Q: What does optB88-vdW//rev-vdW-DF2 give for a (110)-oriented Rh2 Si1 surface [Pnma, #62] (outer planes as cut: Si/Rh/Rh/Rh at depths of 0.0/0.2/0.6/0.8 Å, axes: 5.5 × 3.9 × 7.4 Å) (remark: not checked against measurements)?
A: The surface energy per unit area is 2.2 J m⁻².

Q: What does r2SCAN on r2SCAN+rVV10 geometries give for a free-standing (100) slab of monoclinic (P21/c) Hf0.5Zr0.5O2 with 6 cation layers (2 NH3 adsorbed on each side of the slab per 27 Å² cell, alternating Hf and Zr cation planes) (remark: not checked against measurements)?
A: The surface energy per unit area (mean of both faces, relative to the crystal and free NH3 at 0 K) is 0.5 J m⁻², the relative energy ΔE taking the bulk m-phase (P21/c) and isolated NH3 at 0 K as zero is 139.1 meV per cation and the ΔE_ads per NH3 vs. the bare slab (exothermic if negative) is -1.155 eV.

Task: estimate the one-shot HSE06 on r2SCAN+rVV10 orbitals and geometries result for a free-standing (010) film of 6 cation layers cut from antipolar orthorhombic (Pbca) ZrO2 (indexed on a 10.1 × 5.3 × 5.1 Å cell, at -1.5% biaxial strain, bare) (remark: not checked against measurements).
Answer: surface energy per unit area (mean of both faces, relative to the equally strained crystal) 1.7 J m⁻², excess energy over the strain-free bulk monoclinic polymorph (P21/c) 504.6 meV per cation and energy of the equally strained parent crystal relative to the unstrained bulk monoclinic (P21/c) phase 73.5 meV per cation

Q: What does r2SCAN on r2SCAN+rVV10 geometries give for an unsupported (100) slab of rutile TiO2 (space group P42/mnm) containing 5 cation layers (without adsorbed species) (remark: not checked against measurements)?
A: The surface energy per unit area (mean of both faces) is 1.0 J m⁻² and the size of the vacuum-level shift from one face to the other is 0.00 eV.

In the lab, Al (Fm-3m) shows a mean surface energy of 1.14 J/m² (at 23-32% of melting temperature, possibly oxidized surface, void annealing).
Q: What does LDA on rescaled PBEsol geometries give for a (775)-oriented Al surface [Fm-3m, #225] (off-cut from (111), not reconstructed) (remark: not checked against measurements)?
A: The surface energy per unit area is 1.1 J m⁻².

Q: What does r2SCAN+rVV10//rev-vdW-DF2 give for a (100)-oriented Si2 W1 surface [I4/mmm, #139] (axes: 3.2 × 3.2 × 7.9 Å) (remark: not checked against measurements)?
A: The surface energy per unit area is 3.2 J m⁻².

Q: What does HSE06 on r2SCAN+rVV10 geometries give for an unsupported (001) nanosheet comprising 6 cationic layers of orthorhombic Pca21-HfO2 (polar c direction, ε∥ = +1.5% (biaxial), each 27 Å² cell carrying 1 extra OH⁻ on its positive surface and 1 extra H⁺ on its negative surface) (remark: not checked against measurements)?
A: The surface energy per unit area (mean of both faces, relative to the equally strained crystal and free H2O at 0 K) is 1.3 J m⁻², the energy relative to the bulk monoclinic (P21/c) phase without strain and free H2O at 0 K is 446.4 meV per cation and the energy of the equally strained parent crystal relative to the unstrained bulk monoclinic (P21/c) phase is 92.4 meV per cation.

Task: estimate the PBEsol on r2SCAN+rVV10 geometries result for a freestanding (001)-oriented film of θ-phase Al2O3 (C2/m, 6 cation layers thick) (indexed with a = 11.8 Å, b = 2.9 Å, c = 5.6 Å, (2×1) slab, each surface with 3 adsorbed H2O per 34 Å²) (remark: the same calculation in r2SCAN+rVV10 missed its lab check).
Answer: surface energy per unit area (mean of both faces, relative to the crystal and free H2O at 0 K) -0.5 J m⁻² and ΔE_ads per H2O vs. the bare slab (exothermic if negative) -2.052 eV

Task: estimate the GGA-PBEsol result for the (3 2 -1) face of W [Im-3m, #229] (off-cut from (110), not reconstructed) (remark: not checked against measurements).
Answer: surface energy per unit area 3.9 J m⁻²

Task: estimate the PBEsol on r2SCAN+rVV10 geometries result for a free-standing (0001) film of 5 cation layers cut from layered hexagonal (P63/mmc) ZnO (Miller indices referred to a 3.4 × 3.4 × 4.4 Å cell, clean surface) (remark: not checked against measurements).
Answer: surface energy per unit area (mean of both faces) 0.5 J m⁻², energy relative to bulk wurtzite (P63mc) 240.8 meV per cation, energy of the crystal that it was cut from relative to the bulk wurtzite (P63mc) phase 122.7 meV per cation and size of the vacuum-level shift from one face to the other 0.00 eV

Q: What does LDA on r2SCAN+rVV10 geometries give for an unsupported (110) thin film of fluorite-structured CeO2 (Fm-3m) with 8 cation layers (per face and per 42 Å² cell: 1 O exchanged, each for 2 F) (remark: not checked against measurements)?
A: The surface energy per unit area (mean of both faces, relative to the crystal and free HF and H2O at 0 K) is 0.5 J m⁻², the energy relative to the bulk cubic (fluorite, Fm-3m) phase and free HF and H2O at 0 K is 161.0 meV per cation, the reaction energy relative to the bare film per O replaced by 2 F, consuming HF and releasing H2O (negative if favorable) is -2.198 eV and the size of the vacuum-level shift from one face to the other is 0.00 eV.

Task: estimate the LDA on rescaled PBEsol geometries result for a (113)-oriented N1 Ti1 surface [Fm-3m, #225] (miscut from nitrogen-terminated (111), not reconstructed, second most favorable edge in PBEsol at the middle of the chemical potential range, most undercoordinated atom Ti with 3 neighbors, 1.3 N atoms per period short of the bulk-plus-terrace count) (remark: not checked against measurements).
Answer: surface energy per unit area (chemical potentials midway between the pure elements' limits) 3.3 J m⁻²

Task: estimate the one-shot HSE06 on r2SCAN+rVV10 orbitals and geometries result for a free-standing (0001) film of 3 cation layers cut from wurtzite (P63mc) AlN (2×2 cell, with 3 × (F⁻ added on the positive face and H⁺ added on the negative face) per 33 Å² cell) (remark: not checked against measurements).
Answer: surface energy per unit area (mean of both faces, relative to the crystal and free HF at 0 K) -0.1 J m⁻² and energy relative to bulk wurtzite (P63mc) and isolated HF at 0 K -22.8 meV per cation

Q: What does one-shot HSE06 on r2SCAN+rVV10 orbitals and geometries give for an unsupported (100) slab of rutile SnO2 (space group P42/mnm) containing 6 cation layers (double-sided adsorption, 2 HCl per side per (2×1) cell of 30 Å²) (remark: not checked against measurements)?
A: The surface energy per unit area (mean of both faces, relative to the crystal and free HCl at 0 K) is -0.3 J m⁻², the formation energy from bulk rutile (P42/mnm) and free HCl molecules at 0 K is -97.3 meV per cation and the ΔE_ads per HCl vs. the bare slab (exothermic if negative) is -1.566 eV.

Task: estimate the r2SCAN on r2SCAN+rVV10 geometries result for a free-standing (0001) film of 6 cation layers cut from α (corundum, R-3c) Ga2O3 (indexed on a 5.0 × 5.0 × 13.4 Å cell, with 2 H2O taken up on each face per 22 Å² cell) (remark: the same calculation in r2SCAN+rVV10 missed its lab check).
Answer: surface energy per unit area (mean of both faces, relative to the crystal and free H2O at 0 K) -0.4 J m⁻² and ΔE_ads per H2O vs. the bare slab (exothermic if negative) -1.119 eV

Q: What does r2SCAN+rVV10//rev-vdW-DF2 give for a (211)-oriented Mo1 Si2 surface [I4/mmm, #139] (outer planes as cut: Mo/Si/Si/Mo at depths of 0.0/0.5/0.9/1.4 Å, axes: 3.2 × 3.2 × 7.9 Å) (remark: not checked against measurements)?
A: The surface energy per unit area (at mid-range chemical potentials) is 3.4 J m⁻².